otherwise H-covered Si(001)-2×1, band of the symmetric C-H stretch of CH3 bonded to Si (one mode per cell) at the reacting site after the step SiH3CH3(g) → SiH2CH3* + H* (at the two atoms of one dimer (bare Ge and bare Ge)), 2.4 nm² cell / DFT (PBEsol) (remark: not checked against measurements; the product may have lower forms; rough, from few k-points) / IR band intensity per simulation cell (sum over both field directions parallel to the surface): 0.8 km/mol
OH-terminated α-cristobalite SiO2(101) with 4.9 single Si-OH groups per nm², band of the rock of CH3 bonded to N (mixed with the antisymmetric deformation of CH3 bonded to N; the 2nd highest in wavenumber of 5 such; one mode per cell) at the reacting site after the step O-H* + SiMe2(NMe2)2 → O-SiMe(NMe2)2* + CH4, 1.6 nm² per periodic cell / r²SCAN+rVV10 (remark: not checked against measurements; the product may have lower forms) / IR band intensity per simulation cell (electric field along the surface normal): 1.1 km/mol
β-Si3N4(0001) functionalized with NH2 at 6.0/nm² and NH at 6.0/nm², band of the C-H stretch of CH3 bonded to O (mixed with the antisymmetric C-H stretch of CH3 bonded to O; one mode per cell) at the reacting site after the step N-H* + Hf(OMe)4 → N-Hf(OMe)3* + MeOH, 1.5 nm² per periodic cell / DFT (PBEsol) (remark: not checked against measurements; the product may have lower forms; rough, from few k-points) / IR band intensity per simulation cell (sum over both field directions parallel to the surface): 55 km/mol